Computed values

ScZr3C4 (space group No. 221), spin-orbit: if heavy by r²SCAN => minimum over directions of the phonon-limited resistivity ρ at room temperature (r2SCAN, with SOC correction if any) 8.52 uOhm cm, resistivity anisotropy ρ_max/ρ_min (r2SCAN, with any spin-orbit correction) 1.00, r2SCAN Ziman electron-phonon resistivity at 77 K, SOC-corrected where applicable 0.37 uOhm cm, phonon-limited TCR at room temperature 0.511 % per K, r2SCAN Drude scattering time τ of electrons at room temperature, including any SOC correction 22.7 fs, plasma frequency ωp (r²SCAN, with any spin-orbit correction) 5.03 eV
Ti3AlO (space group No. 221) by r²SCAN (remark: the magnetic order is undecided) => magnetization M 0.28 μ_B/atom
SmHgW2O8 (space group P-1) by r2SCAN+rVV10 => compression modulus 60 GPa
CuO (space group No. 15), temperature: 100 by Boltzmann equation in r2SCAN+U => average phonon linewidth-to-frequency ratio at 100 K from the Boltzmann transport equation with r2SCAN+U 0.09 %, off-diagonal share of the phonon thermal conductivity at 100 K in an r2SCAN+U BTE calculation 0.03 %
CuAlTe2 (space group P-4m2) by r²SCAN => volume per atom 27.4 Å³ per atom
HfTa2Nb5 (space group No. 65) by r²SCAN => density 11.28 g/cm³, formation energy ΔEcp relative to the most competing phases 45 meV per atom, cohesive energy 6.76 eV/atom, total DOS at the Fermi energy 1.35 per eV per atom
TlTaS2 (space group P-6m2) by r2SCAN+rVV10 => enthalpy of formation -1.00 eV/atom
SmPd4Au4 (space group No. 139) by r²SCAN => enthalpy of formation -0.44 eV/atom